Calculated properties

monoclinic hafnia, H–S defect pair (H_i–S_O) | r2SCAN (remark: S_O–H_i(+5) may not be converged; a level of S_O–H_i may be missing) | metastable transition level ε(+6/+5) measured from the VBM: -0.39 eV | metastable transition level ε(+5/+4) measured from the VBM: 0.98 eV